DFT results

* LaPt2PdSi2 [C2/m], point defect Au_Pt, substitution level 1/8: optB88-vdW (remark: doubtful: it includes the strain energy of another functional's geometry) energy of substitution 1.31 eV